PdSi (space group Pnma, no. 62), freestanding nanowire (growth direction [001], diameter 0.61 nm), 12 atoms per unit cell, composition Pd₆Si₆, T = 300 K, transport along the wire axis / RPBE on rescaled r²SCAN geometries (remark: not checked against measurements) / conductance in the ballistic limit 1.62 G₀ / ballistic conductance per unit cross-sectional area 0.424 ×10¹⁵ S/m² / (G_bal/A)/(G_bal/A)_bulk 0.959 / (σ/τ)/(σ/τ)_bulk at equal constant τ 0.297
AuAl₂ (space group Fm3̄m, no. 225), freestanding nanowire (growth direction [110], diameter 0.57 nm), 6 atoms per unit cell, composition Al₄Au₂, T = 300 K, transport along the wire axis / RPBE on rescaled r²SCAN geometries (remark: not checked against measurements; partly reconstructed from the ideal cut; gapped, so only thermal carriers conduct and the value is very unsure; run without spin, though it may be magnetic) / conductance in the ballistic limit 0.665 G₀ / ballistic conductance per unit cross-sectional area 0.196 ×10¹⁵ S/m² / (G_bal/A)/(G_bal/A)_bulk 0.281 / (σ/τ)/(σ/τ)_bulk at equal constant τ 0.107
Cu₂Al₃ (space group P3̄m1, no. 164), freestanding nanowire (growth direction [101̄0], diameter 0.99 nm), 38 atoms per unit cell, composition Al₂₂Cu₁₆, T = 300 K, transport along the wire axis / RPBE on rescaled r²SCAN geometries (remark: not checked against measurements; run without spin, though it may be magnetic) / conductance in the ballistic limit 5.74 G₀ / ballistic conductance per unit cross-sectional area 0.551 ×10¹⁵ S/m² / (G_bal/A)/(G_bal/A)_bulk 0.890 / (σ/τ)/(σ/τ)_bulk at equal constant τ 0.286
ZrSi₂ (space group Cmcm, no. 63), freestanding nanowire (growth direction [001], diameter 1.56 nm), 42 atoms per unit cell, composition Zr₁₄Si₂₈, T = 300 K, transport along the wire axis / RPBE on rescaled r²SCAN geometries (remark: not checked against measurements; partly reconstructed from the ideal cut) / ballistic conductance G with a rigid -0.2 eV shift of the Fermi level 4.38 G₀ / ballistic conductance G with a rigid -0.1 eV shift of the Fermi level 6.08 G₀ / ballistic conductance G with a rigid +0.1 eV shift of the Fermi level 7.31 G₀ / ballistic conductance G with a rigid +0.2 eV shift of the Fermi level 5.38 G₀
TiAl (space group P4/mmm, no. 123), freestanding nanowire (growth direction [110], diameter 1.71 nm), hkl of the 4-atom cell, Al₂₀Ti₂₀ repeat unit (40 atoms), 300 K, longitudinal conduction / PBEsol on rescaled r²SCAN geometries (remark: not checked against measurements) / ballistic conductance G with a rigid -0.2 eV shift of the Fermi level 17.1 G₀ / ballistic conductance G with a rigid -0.1 eV shift of the Fermi level 17.0 G₀ / ballistic conductance G with a rigid +0.1 eV shift of the Fermi level 15.1 G₀ / ballistic conductance G with a rigid +0.2 eV shift of the Fermi level 14.3 G₀
TaC (space group Fm3̄m, no. 225), freestanding nanowire (growth direction [100], diameter 0.62 nm), 12 atoms per unit cell, composition Ta₆C₆, T = 300 K, transport along the wire axis / RPBE on rescaled r²SCAN geometries (remark: not checked against measurements) / conductance in the ballistic limit 3.84 G₀ / ballistic conductance per unit cross-sectional area 0.981 ×10¹⁵ S/m² / (G_bal/A)/(G_bal/A)_bulk 1.06 / (σ/τ)/(σ/τ)_bulk at equal constant τ 0.665
Re (space group P6₃/mmc, no. 194), freestanding nanowire (growth direction [21̄1̄0], diameter 0.97 nm), longitudinal transport at 300 K, 14 atoms per period / RPBE on rescaled r²SCAN geometries (remark: not checked against measurements) / ballistic conductance G with a rigid -0.2 eV shift of the Fermi level 12.7 G₀ / ballistic conductance G with a rigid -0.1 eV shift of the Fermi level 13.0 G₀ / ballistic conductance G with a rigid +0.1 eV shift of the Fermi level 13.0 G₀ / ballistic conductance G with a rigid +0.2 eV shift of the Fermi level 13.1 G₀
Ni₂Si (space group Pnma, no. 62), freestanding nanowire (growth direction [100], diameter 0.47 nm), 8 atoms per unit cell, composition Ni₅Si₃, T = 300 K, transport along the wire axis / r2SCAN (remark: not checked against measurements; magnetic here, unlike the bulk, perhaps spuriously; functionals differ widely on its moments) / conductance in the ballistic limit 1.25 G₀ / ballistic conductance per unit cross-sectional area 0.563 ×10¹⁵ S/m² / (G_bal/A)/(G_bal/A)_bulk 0.827 / (σ/τ)/(σ/τ)_bulk at equal constant τ 0.866 / majority-spin ballistic conductance fraction G_maj/(G_maj + G_min) 42 %
Pt₂Si (space group I4/mmm, no. 139), freestanding nanowire (growth direction [110], diameter 0.65 nm), 12 atoms per unit cell, composition Pt₈Si₄, T = 300 K, transport along the wire axis / RPBE on rescaled r²SCAN geometries (remark: not checked against measurements; partly reconstructed from the ideal cut; gapped, so only thermal carriers conduct and the value is very unsure) / conductance in the ballistic limit 1.31 G₀ / ballistic conductance per unit cross-sectional area 0.298 ×10¹⁵ S/m² / (G_bal/A)/(G_bal/A)_bulk 0.560 / (σ/τ)/(σ/τ)_bulk at equal constant τ 0.284
ScAl (space group Pm3̄m, no. 221), freestanding nanowire (growth direction [111], diameter 0.58 nm), 8 atoms per unit cell, composition Al₄Sc₄, T = 300 K, transport along the wire axis / PBEsol on rescaled r²SCAN geometries (remark: not checked against measurements; partly reconstructed from the ideal cut) / conductance in the ballistic limit 1.85 G₀ / ballistic conductance per unit cross-sectional area 0.553 ×10¹⁵ S/m² / (G_bal/A)/(G_bal/A)_bulk 1.47 / (σ/τ)/(σ/τ)_bulk at equal constant τ 0.993 / majority-spin ballistic conductance fraction G_maj/(G_maj + G_min) 44 %
TaN (space group Fm3̄m, no. 225), freestanding nanowire (growth direction [111], diameter 0.42 nm), 10 atoms per unit cell, composition Ta₅N₅, T = 300 K, transport along the wire axis / PBEsol + non-self-consistent spin-orbit coupling on rescaled r²SCAN geometries (remark: not checked against measurements; gapped, so only thermal carriers conduct and the value is very unsure) / conductance in the ballistic limit 0.0012 G₀ / ballistic conductance per unit cross-sectional area 0.0007 ×10¹⁵ S/m² / (G_bal/A)/(G_bal/A)_bulk 0.0004 / (σ/τ)/(σ/τ)_bulk at equal constant τ 0.0001
Ti (space group P6₃/mmc, no. 194), freestanding nanowire (growth direction [21̄1̄0], diameter 1.16 nm), longitudinal transport at 300 K, 18 atoms per period / RPBE on rescaled r²SCAN geometries (remark: not checked against measurements; partly reconstructed from the ideal cut; a lower magnetic state may have been missed) / ballistic conductance G with a rigid -0.2 eV shift of the Fermi level 8.49 G₀ / ballistic conductance G with a rigid -0.1 eV shift of the Fermi level 8.81 G₀ / ballistic conductance G with a rigid +0.1 eV shift of the Fermi level 9.17 G₀ / ballistic conductance G with a rigid +0.2 eV shift of the Fermi level 8.83 G₀